DFT results

With transition-state theory on rev-vdW-DF2//r2SCAN+rVV10, we obtain for the ligand transfer F* + SiF2Cl2 → Cl* + SiF3Cl, which hands Cl to a top Si atom (originally bonded to 3 O and 1 F) on α-cristobalite SiO2(101) with 4.9 F per nm² (1.63 nm² cell) (remark: r2SCAN+rVV10 missed its lab check on barriers) a log10 of the rate of crossing the barrier in s⁻¹ (from the gas at 1 Torr, per free site, 150 °C) of -19.9, a log10 of the rate of crossing the barrier in s⁻¹ (from the gas at 1 Torr, per free site, 250 °C) of -16.0, a log10 of the rate of crossing the barrier in s⁻¹ (from the gas at 1 Torr, per free site, 350 °C) of -13.3, a log10 of the rate constant of crossing the barrier in s⁻¹ (from the adsorbed state, 150 °C) of -11.3, a log10 of the rate constant of crossing the barrier in s⁻¹ (from the adsorbed state, 250 °C) of -6.9 and a log10 of the rate constant of crossing the barrier in s⁻¹ (from the adsorbed state, 350 °C) of -4.0.